Task: estimate the OFR2 result for germanium carbide in R-3m, no. 166 (+1.5% equibiaxial strain in (10-10)).
Answer: energy relative to the unstrained cell 6.106 meV/atom and mean in-plane stress, positive in tension 5.754 GPa

Q: What does SCAN+rVV10 give for molybdenum diselenide in P6_3mc, no. 186?
A: The volume is 20 Å³/atom.

Q: What does r²SCAN give for Co8B3C in P422, no. 89?
A: The density of states within about 0.4 eV of the Fermi level is 0.638 states/eV per atom, the spin polarisation near the Fermi level is -60.41 % and the largest spin moment on one atom is 1.416 μB.

Q: What does r2SCAN-L give for Au3Si in Pmmm, no. 47 (remark: doubtful: it includes the strain energy of another functional's geometry)?
A: The formation energy is 0.2 eV/atom.

Q: What does HSE give for NiPbO3 in R-3, no. 148 (remark: doubtful: it relaxed to a cell whose proportions differ from the given one's by over 8%)?
A: The formation energy is -0.9 eV/atom.

Task: estimate the r²SCAN result for KInO2 in R-3m, no. 166 (lattice parameters set to KLuO2 values) (remark: without LO-TO splitting).
Answer: highest zone-center phonon frequency 462 cm-1

Q: What does r2SCAN+SOC give for BaScPt2Zn in I-4m2, no. 119?
A: The calculated band gap is 0.0 eV.

Task: estimate the HSE result for silicon carbide in Imm2, no. 44.
Answer: formation energy 0.4 eV/atom
Experiment gives SiC (phase not stated) a formation enthalpy of -65.3 kJ/mol (298 K, marked uncertain).